{"formula": "monoclinic HfO2", "sg": "P21/c", "case": "C on O's site next to interstitial Cu, in its lowest form at each charge", "xc": "HSE06", "remark": "the supercell may bias an open shell's anisotropy; not checked against measurements", "change in formation energy at a hydrostatic volume change of -1.5% (charge 0) [meV]": 213, "change in formation energy at a hydrostatic volume change of +1.5% (charge 0) [meV]": -207, "change in formation energy at -2% biaxial strain in the (001) plane (charge 0) [meV]": 340, "change in formation energy at +2% biaxial strain in the (001) plane (charge 0) [meV]": -346, "change in formation energy at -1% strain under uniaxial stress along [100] (charge 0) [meV]": 58, "change in formation energy at +1% strain under uniaxial stress along [100] (charge 0) [meV]": -55}
{"formula": "layer of Si adatoms on the (110) surface of Mo", "case": "1.12 nm² cell", "xc": "rev-vdW-DF2", "work function (16.9 per nm²) [eV]": 4.85, "mean Bader charge per adsorbate (16.9 per nm²) [e]": -0.11}
{"formula": "SnI4 adsorbed on α-cristobalite SiO2(101) with 4.9 × 10¹⁴ single silanols per cm²", "case": "coverage 0.61 per nm², intact", "xc": "rev-vdW-DF2//r²SCAN+rVV10", "remark": "the same calculation in r2SCAN+rVV10 missed its lab check", "adsorption energy (negative if bound) [eV]": -0.59}
{"formula": "2H-WSe2", "sg": "P63/mmc", "case": "Cl on Se's site", "xc": "HSE06", "distance from the Cl atom to its nearest neighbour, W (charge 0) [Å]": 2.47, "displacement of the Cl atom from the lattice site (charge 0) [Å]": 0.09}
{"formula": "NbAs", "sg": "I41md", "case": "free-standing 0.45 nm thick (112) film, 4 atomic layers, unlike faces with the top one Nb-terminated, 300 K, current along [1-10]", "xc": "PBEsol on rescaled r²SCAN geometries", "remark": "not checked against measurements; gapped, so only thermal carriers conduct and the value is very unsure", "ballistic conductance per width [G₀/nm]": 0.195, "ballistic conductance per cross-sectional area [×10¹⁵ S/m²]": 0.0336, "ratio to the bulk's ballistic conductance per area": 0.547, "ratio to the bulk's conductivity (at the same constant relaxation time)": 0.212}
{"formula": "decomposition of surface-bound CH3CH2NHCH3 to surface-bound CH3CHNHCH3 and hydrogen adatom on Ru(10-15)", "xc": "harmonic transition-state theory on rev-vdW-DF2", "remark": "this method missed its lab check on barriers", "log10 of the forward rate constant in s⁻¹ (200 °C)": 9.4, "log10 of the forward rate constant in s⁻¹ (300 °C)": 10.0, "log10 of the forward rate constant in s⁻¹ (400 °C)": 10.4, "log10 of the backward rate constant in s⁻¹ (300 °C, per site at unit coverages)": 5.3, "log10 of the reaction probability per collision from the gas (300 °C)": 0.0}
{"formula": "a-In–Ga–Zn–O with cation ratio In:Ga:Zn = 5:1:3", "case": "Zn atom (neighbours O at 1.97, 2.04, 2.06 and 2.25 Å; H at 1.66 Å; nearest metal Zn at 2.98 Å; 1.66 Å from the defect) at interstitial H (charge -1; as H on metal; nearest metals Zn at 1.7 Å, Ga at 1.7 Å, Zn at 2.8 Å, Zn at 2.9 Å and Ga at 3.1 Å)", "xc": "r²SCAN", "remark": "such values missed their lab check; a learned potential made the glass; usually not the lowest form at this charge; includes a lasting rearrangement of the glass", "quadrupole coupling C_Q of ⁶⁷Zn [MHz]": -13.6, "field-gradient asymmetry η": 0.70}
{"formula": "gas-phase dissociation InMe(NEtMe) → InMe + NEtMe", "xc": "PBE0-D3(BJ)//ωB97X-D3(BJ)", "remark": "not checked against measurements", "bond dissociation energy at 0 K [eV]": 1.02}